Calculated properties

Compound, Functional, Remark, Doping limit in cm⁻³ (log10)
"Ge–45% Si alloy with gallium doping of 10^17.8 cm⁻³, grown at 600 °C under a hydrogen partial pressure of 10^−1 bar and post-annealed at 300 °C", VASP (PBEsol with hybrid band edges), "in holes, at the solubility limit", 19.75
"GaAs, doped with 10^19.9 cm⁻³ Be, grown at 1000 °C with anion share 0.65", VASP (PBEsol with hybrid band edges), "in holes, at the solubility limit", 20.35
silicon doped with 10^20.16 gallium atoms/cm³ and 10^20.1 tin atoms/cm³ at a growth temperature of 1200 °C, VASP (PBEsol with hybrid band edges), "in holes, at the solubility limit", 20.05
4H polytype of SiC containing 10^20.4 Al dopant atoms/cm³ after 2200 °C growth in a 10^−1 bar hydrogen ambient with anion share 1 followed by annealing at 1200 °C, our DFT code (r2SCAN), "hydrogen from H2 or its compound with the anion, whichever gives it the lower chemical potential; in holes, at the solubility limit", 20.65
"solid solution of 20 mol% GaAs in GaP, Hg-doped at a level of 10^16.5 cm⁻³, grown under hydrogen (10^−1.5 bar, 725 °C, anion share 0.5) and thermally annealed at 375 °C", VASP (PBEsol with hybrid band edges), "in holes, at the solubility limit", 16.54
SnS doped to 10^17.5 cm⁻³ with sodium and grown at 300 °C with the anion chemical potential a fraction 1 of the way from the anion-poor to the anion-rich limit, our DFT code (r2SCAN), "in holes, at the solubility limit", 20.09
4H-SiC grown at T = 2200 °C with anion share 0.8 and doped with Al to 10^17.9 cm^-3, VASP (PBEsol with hybrid band edges), "in holes, at the solubility limit", 17.88
"MoS2 with 50% WS2, doped with 10^19.1 cm⁻³ Nb, grown at 900 °C with anion share 0.4 and 10^−3.5 bar of hydrogen, annealed at 425 °C", our DFT code (r2SCAN), "hydrogen from H2 or its compound with the anion, whichever gives it the lower chemical potential; in holes, at the solubility limit", 20.46
GaSe doped to 10^17.5 cm⁻³ with magnesium and grown at 700 °C with the anion chemical potential a fraction 1 of the way from the anion-poor to the anion-rich limit, VASP (PBEsol with hybrid band edges), "in holes, at the solubility limit", 15.43
SnO doped with sodium (10^19.56 cm⁻³) and lead (10^19.4 cm⁻³) at a growth temperature of 300 °C and an anion share of 1, our DFT code (r2SCAN), "in holes, at the solubility limit", 19.42
germanium containing 10^20.29 gallium atoms per cm³ and grown at 550 °C, "HSE (25% exact exchange in Si, 33% in Ge) defect energies with mass action", "in holes, at the solubility limit", 20.40
"SnSe, doped with 10^16.3 cm⁻³ K, grown at 550 °C with anion share 1", our DFT code (r2SCAN), "in holes, at the solubility limit", 20.13
"MoS2, doped with 10^19 cm⁻³ Nb, grown at 480 °C with anion share 0", our DFT code (r2SCAN), "in holes, at the solubility limit", 18.90
ZnTe doped to 10^19.1 cm⁻³ with phosphorus and grown at 1000 °C with the anion chemical potential a fraction 0.27 of the way from the anion-poor to the anion-rich limit, HSE (33% exact exchange) defect energies in mass action, "in holes, at the solubility limit", 19.58
"niobium-doped WS2 with a dopant concentration of 10^19.5 cm⁻³, annealed at 425 °C after growth at 1000 °C, an anion share of 0.3 and a hydrogen partial pressure of 10^−3.5 bar", VASP (PBEsol), "hydrogen from H2 or its compound with the anion, whichever gives it the lower chemical potential; in holes, at the solubility limit", 20.57
"GaSb, doped with 10^19.65 cm⁻³ Zn and 10^17.85 cm⁻³ Te, grown at 525 °C with anion share 1 and 10^−1 bar of hydrogen, annealed at 400 °C", HSE (33% exact exchange) defect energies in mass action, "in holes, at the solubility limit", 20.37